Formula	Case	Functional	Remark	Preferred charge state for a Fermi level at the Si valence-band edge [e]	Stable charge state with the Fermi level at the conduction band minimum of Si [e]
interstitial H near the interface of SiO2 on Si(001) under 1.5% biaxial compression	bonded to 2 Si (charge +1) or 1 Si (charge -1), 8.3 Å into Si from interface 1	HSE06	one site in one model; shallow levels aren't counted	1	-1
interstitial H near the interface of Si4O5N2 on Si(001)	0.9 Å into the Si from interface 1, bonded to 1 N at charge +1, bonded to 1 Si at charge -1	HISS	one site in one model; shallow levels aren't counted; its depth differs with its charge	1	-1
a Si dangling bond (backed by two Si and one O) near the interface of HfO2/nitrided SiO2 on Si(001)	0.4 Å into the Si from interface 4, the lower (001) face of Si against SiO2	HSE06	one site in one model; shallow levels aren't counted	1	-1
interstitial hydrogen near the Si3N4/Si(001) heterointerface	bonded to 2 Si (charge +1) or 1 Si (charge -1), 7.2 Å into Si from interface 1	TASK	one site in one model; shallow levels aren't counted	1	-1